Q: What does GGA-PBEsol give for the (2-1-14) surface plane of NaLiHfZr$_3$N$_6$ [#151]?
A: The ionization potential (IP) is 4.02 eV.

Q: What does r²SCAN give for the (100) surface plane of Cu$_5$SiAsS$_7$ [#4]?
A: The surface energy σ is 0.27 J/m².